Calculated properties

low-density non-crystalline InGaZnO4 (mass density 5.24 g/cm³), O atom (bonded to 2 Ga and 1 Zn at 1.83 to 1.96 Å), melt-quench model no. 1, without defects; r²SCAN (remark: such values missed their lab check; a learned potential made the glass); nuclear quadrupole coupling constant C_Q of ¹⁷O: 5.13 MHz; asymmetry parameter η of the electric field gradient tensor: 0.71
amorphous InZnO_x (In/Zn = 1/3), O atom (bonded to 4 Zn at 1.92 to 2.01 Å), melt-quench model no. 1, without defects; r2SCAN with semicore states (remark: such values missed their lab check; a learned potential made the glass); nuclear quadrupole coupling constant C_Q of ¹⁷O: 1.59 MHz
amorphous In-Ga-Zn oxide (In:Ga:Zn = 3:1:2), O atom (bonded to 1 In, 1 Ga and 1 Zn; 2.84 Å from the defect) at an O vacancy (charge +2; the missing O was bonded to 1 In and 3 Zn; nearest metals Zn at 2.2 Å, In at 2.3 Å, Zn at 2.5 Å, Zn at 2.5 Å and Zn at 3.4 Å); HSE06 on r2SCAN geometries (remark: such values missed their lab check; a learned potential made the glass); nuclear quadrupole coupling constant C_Q of ¹⁷O: 4.99 MHz
In-Ga-Zn oxide (amorphous, 1:2:1 metal atomic ratio), O atom (bonded to 2 In and 2 Zn; 3.79 Å from the defect) at interstitial H (charge -1; as a hydroxyl; nearest metals In at 2.5 Å, In at 2.6 Å, In at 2.6 Å, Ga at 2.9 Å and In at 3.0 Å); r²SCAN (remark: such values missed their lab check; a learned potential made the glass; it may ionize in a larger cell; metals trap two of the electrons, and in HSE06 such forms are almost never as stable as charge +1; includes a lasting rearrangement of the glass); nuclear quadrupole coupling constant C_Q of ¹⁷O: -2.18 MHz; asymmetry parameter η of the electric field gradient tensor: 0.70
In-Ga-Zn oxide (amorphous, 1:1:4 metal atomic ratio), O atom (bonded to 1 In and 3 Zn; 3.33 Å from the defect) at an O vacancy holding one H (charge +1; as H on metal; the missing O was bonded to 4 Zn; nearest metals Zn at 1.9 Å, Zn at 2.1 Å, Zn at 2.4 Å, Zn at 2.8 Å and Zn at 2.9 Å); r²SCAN (remark: such values missed their lab check; a learned potential made the glass); nuclear quadrupole coupling constant C_Q of ¹⁷O: -3.19 MHz; asymmetry parameter η of the electric field gradient tensor: 0.79
In-Ga-Zn oxide (amorphous, 4:2:3 metal atomic ratio), O atom (bonded to 2 In and 2 Zn at 1.95 to 2.26 Å), melt-quench model no. 2, without defects; LAK on r2SCAN geometries (remark: such values missed their lab check; a learned potential made the glass); nuclear quadrupole coupling constant C_Q of ¹⁷O: -1.79 MHz
amorphous Ga2O3, O atom (bonded to 3 Ga; 3.83 Å from the defect) at interstitial H (charge -1; as a hydroxyl; nearest metals Ga at 2.5 Å, Ga at 2.6 Å, Ga at 2.6 Å, Ga at 2.7 Å and Ga at 3.0 Å); HSE06 on r2SCAN geometries (remark: such values missed their lab check; a learned potential made the glass; metals trap two of the electrons, and in HSE06 such forms are almost never as stable as charge +1); nuclear quadrupole coupling constant C_Q of ¹⁷O: 5.68 MHz
In-Ga-Zn oxide (amorphous, 1:4:1 metal atomic ratio), O atom (bonded to 1 In, 1 Ga and 2 Zn; 3.59 Å from the defect) at an O vacancy holding one H (charge -1; as H on metal; the missing O was bonded to 1 In and 2 Ga; nearest metals Ga at 1.4 Å, In at 1.9 Å, Ga at 2.1 Å, In at 3.4 Å and Ga at 3.5 Å); r²SCAN (remark: such values missed their lab check; a learned potential made the glass; metals trap two of the electrons, and in HSE06 such forms are almost never as stable as charge +1); nuclear quadrupole coupling constant C_Q of ¹⁷O: -3.44 MHz; asymmetry parameter η of the electric field gradient tensor: 0.26